First-principles data

Ba5As4 in Cmce, orthorhombic, (1 0 0) surface, As termination above 2 Ba, from the bulk band edges
functional: r2SCAN+rVV10
ionization energy: 4.23 eV

rhombohedral Sb2Te3 in R-3m, interstitial Ti
functional: r2SCAN+rVV10 with HSE06 band edges
remark: further charges may be stable
number of unpaired electrons (q = +3): 1

AuSiTe in C2/m
functional: r2SCAN+rVV10
E_exf: 25.2 meV/Å^2
E_exf: 77 meV atom⁻¹
exfoliation energy E_exf referenced to a more stable stacking sequence: 25.5 meV/Å^2
monolayer density of states at the Fermi level: 0.32 per eV per atom
monolayer WF: 4.38 eV

MoTeO6 in R-3, rhombohedral, H interstitial, Δμ from equilibrium with the host's decomposition products
functional: r2SCAN with HSE06 band edges
E_form at the VBM (q = +1): -2.11 eV
E_form at the VBM (q = -1): 3.36 eV

C22H8F8 in P-1, triclinic, F monovacancy, atomic position 2i: 0.49, 0.99, 0.35
functional: r2SCAN+rVV10 with HSE06 band edges
zero-phonon line (ZPL) for electron capture at q = 0: 1.82 eV
relaxation energy for electron capture in charge state 0: 0.45 eV
mean phonon energy E_ph for capture of an electron by the 0 charge state: 118 meV
classical electron capture barrier ΔE_b (initial charge 0): 1.05 eV
emission peak energy for radiative electron capture in charge state 0: 1.37 eV
spectral width of the emission at room temperature (e⁻ capture, initial q = 0): 0.55 eV

alpha-MgPd3 in I4/mmm, tetragonal, (1 0 1) surface, a half-occupied layer of Pd termination above Mg, Pd and Pd
functional: r²SCAN
surface energy γ: 1.66 J m⁻²

Tm3B5O12 in Pmna, interstitial H
functional: r2SCAN with HSE06 band edges
remark: 4f levels left out
(+/−) CTL above the VBM: 5.04 eV
(+/−) CTL below the CBM: 2.13 eV

Ba2TeSe2 in I4/mmm, tetragonal, N atom occupying a Se lattice site
functional: r2SCAN+rVV10 with HSE06 band edges
(0/−) CTL above the VBM: 0.70 eV
(0/−) CTL below the CBM: 1.27 eV

SmCrGe3 in P63/mmc, (10-10) surface, ending in Ge over Sm
functional: r²SCAN
average surface formation energy: 1.03 J m⁻²
average tensile surface stress (τ_11 + τ_22)/2: 3.1 N/m

Ca2ZnN2 in I4/mmm, interstitial Ca
functional: r2SCAN with HSE06 band edges
remark: further charges may be stable
number of unpaired electrons (q = +2): 0.00
number of unpaired electrons (q = +1): 1
number of unpaired electrons (q = 0): 0.00

Ca3Al2Si3O12 in Ia-3d, N on O's site
functional: r2SCAN with HSE06 band edges
(2+/+) CTL above the VBM: 1.05 eV
(2+/+) CTL below the CBM: 6.02 eV
(+/0) CTL above the VBM: 1.69 eV
(+/0) CTL below the CBM: 5.38 eV
(0/−) CTL above the VBM: 3.25 eV
(0/−) CTL below the CBM: 3.82 eV

BaCoOS in Cmcm, orthorhombic, (0 1 0) surface, S termination above Ba, from the bulk band edges
functional: r²SCAN
ionization energy: 4.71 eV